DFT results

formula & space group & system & method & result \\
\hline
Ti6PdPt & Pm-3, cubic & - & r2SCAN & density of states within about 0.4 eV of the Fermi energy 1.203 states/eV per atom; maximum zone-centre vibrational frequency of the computational cell 298.7 1/cm; ΔH_mix relative to Ti3Pt (Pm-3n) and Ti3Pd (Pm-3n) 1.881 meV/atom \\
Sr2PtSe & P4/mmm, tetragonal & - & DD-RSH-CAM & calculated smallest direct gap 1.947 eV \\
Lu2ZnC & P63/mmc, hexagonal & fixed Sc2ZnC cell & r2SCAN & avg. NN distance r_NN 2.498 Å; average distance from the Lu site to its 3 nearest neighbors 2.322 Å \\
TaMo2N3 & R32, rhombohedral & - & PBEsol & density of states within about 0.2 eV of the Fermi energy 0.501 states/eV per atom; polycrystalline shear modulus in the Voigt-Reuss-Hill approximation 201.2 GPa; Young's modulus (Voigt–Reuss–Hill average) 511.1 GPa; second-order elastic constant C11 639.0 GPa; second-order elastic constant C12 193.9 GPa; second-order elastic constant C13 227.1 GPa \\
BaCaAg2Sn2 & C2 & - & r2SCAN & density of states within about 0.4 eV of the Fermi energy 0.285 states/eV per atom; maximum zone-centre vibrational frequency of the computational cell 164.6 1/cm; ΔH_mix relative to BaAgSn (Imm2) and CaAgSn (Imm2) 13.19 meV/atom \\
Li2CdSiSe4 & I-42m & - & LMBJ & m_e* 0.27 mₑ \\
Eu2FeH6 & Fm-3m & - & LC-ωPBE & volume per atom 10.8 Å3/atom \\
AlAsSiSe & P3m1 & - & r2SCAN+D3(BJ) & E_form -0.46 eV per atom \\